1. Pt₂Ni₃ (#12), (001) surface plane, 8.4 Å thick layer: vdW-DF-cx work function φ 4.51 eV
2. AlBN₂ (#160), (11-20) surface plane, 5.7 Å thick layer: DFT-PBEsol (remark: doubtful: the cells may differ in a second way, such as a distortion that only some of them made, so their differences needn't come from the stated change) surface energy σ 0.95 J/m^2
3. TaNbCo₄ (#216): DFT (LDA) (remark: doubtful: the average over energy may be far from the value at the Fermi level itself, and can even change the other way) near-E_F spin polarization -0.42 %
4. CsCdBr3 (P63/mmc), (10-10) surface, 19.8 Å film: DFT-r2SCAN surface energy σ 0.10 J/m^2